Crystal, Space group, System, Method, Outward displacement from the bulk position normal to the vicinal surface [Å], Mean bond-length relaxation (d − d_bulk)/d_bulk [%], Mean energy of the filled d states (EF set to zero) [eV]
Cu, "Fm3̄m, cubic", "kink on the close-packed B-type step (triangular microfacet) on the (111) surface, stepped and kinked (9 11 5) surface, not reconstructed, inter-kink distance = 6.3 Å, terrace width = 7.3 Å, at the Cu site coordinated by 7 atoms within 3.03 Å", PBEsol, -0.12, -2.0, -2.43